Computed values

## Pu3CeBa4O12 (Cm)
r2SCAN+U results
average volume per atom: 17 Å3/atom

## GaIrMnCr (F-43m)
r2SCAN results
logarithmic volume derivative of the magnetic moment: 0.92
bulk modulus of elasticity: 166 GPa

## Ca2CuZn (P4/mmm)
r2SCAN results
wavelength of the dip in reflectivity: 460 nm
reflectance at the dip: 43 %

## In2RhNi (P4/mmm)
r2SCAN results
hyperbolic bandwidth: 0.00 eV
average interband ε₂ between 800 and 2500 nm: 24

## AlRu5Ta4 (P4/mmm)
r2SCAN results
imaginary part of the interband dielectric function at 3 eV: 26
imaginary part of the interband dielectric function at 5 eV: 15

## Ru4Sr4O11 (Pm)
r2SCAN results
resistivity–mean free path product along the worst axis: 38.6 ×10⁻¹⁶ Ω m²
current spin polarization: -75 %

## AuRh2Cr (P4/mmm)
r2SCAN results
resistivity–mean free path product along the worst axis: 17.1 ×10⁻¹⁶ Ω m²

## Al4Ag3 (I4mm)
r2SCAN results
CIE 1976 lightness: 91
CIELAB a*: -1
yellowness (b*): 0.00
colour coordinate C* (CIELAB): 1

## CrNa6P4 (P63mc)
r2SCAN shifted to the HSE06 gap results
ordinary refractive index at 589 nm: 2.47
refractive index for 589 nm light polarised parallel to the c-axis: 2.17

## SrSeF (Immm)
r2SCAN results
electric field gradient V_zz at F: 1.93 ×10²¹ V/m²
EFG asymmetry (F): 0.99

## InNiTlCl6 (P312)
r2SCAN+U+rVV10 shifted to the HSE06 gap results
ordinary refractive index at 589 nm: 1.88
refractive index for 589 nm light polarised parallel to the c-axis: 1.90

## FeMn7O10Cl3 (Fm-3m)
HSE06 results
highest Mn on-site moment magnitude within atom-centered spheres: 4.52 μ_B
highest Fe on-site moment magnitude within atom-centered spheres: 4.08 μ_B

## ZnEu2P2 (Cmc21)
r2SCAN results
C44: 25.0 GPa
C55: 45.7 GPa
C66: 46.9 GPa

## Fe4TaSc (F-43m)
r2SCAN results
imaginary part of the interband dielectric function at 0.5 eV: 29
imaginary part of the interband dielectric function at 0.75 eV: 36
imaginary part of the interband dielectric function at 1 eV: 39
imaginary part of the interband dielectric function at 1.25 eV: 29
imaginary part of the interband dielectric function at 1.5 eV: 36
imaginary part of the interband dielectric function at 2 eV: 31

## CrTa6C3S6 (C2/m)
r2SCAN results
density of states at the Fermi level: 0.25 per eV per atom

## Sr2Fe3O3Se2 (Pbam)
r2SCAN results
spacing between the uppermost valence band and the next one of like spin: 0.01 eV

## C15H11Cl2NO2 (P-1)
r2SCAN+rVV10 results
average C Bader charge: 0.19 e
average H Bader charge: 0.13 e
average O Bader charge: -1.20 e
average N Bader charge: -1.36 e
average Cl Bader charge: -0.27 e

## GaInBa3Ge2 (Imm2)
r2SCAN results
Bader volume averaged over Ba sites: 31.5 Å^3
Bader volume averaged over In sites: 31.3 Å^3
Bader volume averaged over Ga sites: 26.6 Å^3
Bader volume averaged over Ge sites: 39.1 Å^3

## ErNaCl4 (P2/c)
r2SCAN+rVV10 results
electric field gradient V_zz at Na: -0.40 ×10²¹ V/m²
EFG asymmetry (Na): 0.16
magnitude of C_Q(Na): 1.01 MHz
Na NQR frequency ν_NQR (highest line): 0.506 MHz

## Sn4Pt3Ba2Ge (P-4m2)
r2SCAN results
Re(ε) at 633 nm: -5.2
ε″(633 nm): 16

## AlMgAc3S7 (P63)
r2SCAN results
energy above the ground-state hull: 0.0 meV atom⁻¹
cohesive energy (E_coh): 5.24 eV per atom
crystal density: 5.31 g cm⁻³
ΔE_f with SOC: -2.186 eV per atom

## Ni(NH2SO3)2·4H2O (P-1)
r2SCAN+U+rVV10 results
effective mass m_n* for electrons 5° away from [1−10]: 17 m_0
m_e* (18° from c*): 27 m_0

## C10H10BrO5P (P-1)
r2SCAN+SOC results
energy separation of the spin-split valence bands: 0.00 meV
valence-band spin-splitting constant: 0.00 eV Å
CB spin splitting: 0.00 meV
k-linear conduction-band spin-splitting coefficient: 0.00 eV Å

## Zn2CuPt3 (P4/mmm)
r2SCAN results
Pt 5d PDOS at E_F (states/eV/Pt atom): 0.26
Cu 3d PDOS at E_F (states/eV/Cu atom): 0.20
Zn 3d PDOS at E_F (states/eV/Zn atom): 0.009

## Ba3Pt4Zn7 (C2/m)
r2SCAN results
imaginary part of the interband dielectric function at 0.5 eV: 64
imaginary part of the interband dielectric function at 0.75 eV: 45
imaginary part of the interband dielectric function at 1 eV: 35
imaginary part of the interband dielectric function at 1.25 eV: 24
imaginary part of the interband dielectric function at 1.5 eV: 20
imaginary part of the interband dielectric function at 2 eV: 16

## PaNpVO6 (P-31c)
r2SCAN+U results
electron occupation of the 5f subshell per neptunium atom: 3.7
centre of gravity of the occupied Np 5f states with respect to the top of the valence band: -1.67 eV
electron occupation of the 3d subshell per vanadium atom: 3.1
centre of gravity of the occupied V 3d states with respect to the top of the valence band: -2.46 eV
electron occupation of the 2p subshell per oxygen atom: 4.7
centre of gravity of the occupied O 2p states with respect to the top of the valence band: -3.86 eV

## NpCaNa2F8 (I-4m2)
r2SCAN results
spacing between the uppermost valence band and the next one of like spin: 0.00 eV
energy distance to the opposite-spin VBM: 2.62 eV

## PtY2B10 (Pbam)
r2SCAN results
remark: metallic, and in good metals electrons carry most of the heat
B/G: 1.70
longitudinal elastic wave velocity (v_l): 7.67 km/s
transverse acoustic velocity: 4.40 km/s
average sound velocity: 4.89 km/s
Debye temp.: 669 K
minimum lattice thermal conductivity κ_min: 1.9 W/(m K)

## NbPCl10 (P-1)
r2SCAN+rVV10 results
C45: 2.2 GPa
C46: 0.0 GPa
C56: -0.2 GPa

## SnTiSe2 (P63/mmc)
r2SCAN results
enthalpy of formation: -0.9 eV per atom

## LaCoAuGe2 (I-4m2)
r2SCAN results
bulk modulus B: 103 GPa

## Sn2Rh2Mg3 (R-3m)
r2SCAN results
imaginary part of the interband dielectric function at 3 eV: 9.6
imaginary part of the interband dielectric function at 5 eV: 8.9